Crystal & Space group & System & Functional & Average nearest-neighbor distance ⟨dNN⟩ [angstrom] & z_max − z_min of the slab's atomic positions [angstrom] & Separation of the closest pair of atoms [angstrom] \\
\hline
Ag2CdSiSeTe3 & #8 & (010) face, 17.5 Å film & DFT-HSE06 & 2.537 & 17.56 & 2.308 \\